crystal; space group; case; expt.; method; result
Mg2GaAl3O8; R3m; -1.2% biaxial strain in the (10-10) plane; -; PBEsol; "strain energy Es 3.471 meV/atom; mean in-plane normal stress in the tension-positive convention -4.561 GPa"
Fe3Co6Ni2Pd4; P1; -; -; PBEsol; "mass density 9.925 g cm⁻³; mean nearest-neighbour distance 2.498 Å; unit-cell parameter a 4.443 Å; unit cell dimension b 4.446 Å; unit-cell parameter c 10.51 Å"
SrBaTiVO6; F-43m; with the lattice vectors of SrBaZrVO6; -; LDA; net magnetization 0.1 μ_B/atom
Rb2NaP; P63/mmc; -; -; r2SCAN; electron band mass 0.17 m_e
V2Zr3S3Se7; P3m1; -; -; rev-vdW-DF2; formation energy -1.1 eV per atom
SrAlGeH; P3m1; biaxially strained by +2% in the (10-10) plane; -; rev-vdW-DF2; wavenumber of the lowest-lying optical phonon at the Brillouin zone centre (negative if imaginary) 112.9 cm-1
ZrRuSi (zirconium ruthenium silicide); Pnma; -; -; GAM; formation energy -1.1 eV per atom
La2NiSb (lanthanum nickel antimonide); Pnma; +2% uniaxial deformation along [001], cell otherwise fixed; -; r2SCAN; "mean nearest-neighbour distance 2.732 Å; shortest La–neighbor distance in the first coordination shell 2.725 Å; longest La bond length in the first coordination shell 3.003 Å"
L12 PtNi3; Pm-3m; +1.5% uniaxial strain along [110]; "unstrained PtNi3 (Cu3Au type (L1_2), ordered, Pm-3m): saturation moment per atom 0.38 μB (annealed, ordered; extrapolated to 0 K)"; r2SCAN; net magnetization 0.7 μ_B/atom
intermetallic Y3Co2Sn3; C2/m; -; -; PBEsol; computed band gap 0.0 eV
intermetallic CoNiCu2; P-6m2; -; -; r2SCAN; net magnetization 0.4 μ_B/atom
ZnSiO3; Cmcm; -; -; PBEsol; εs 21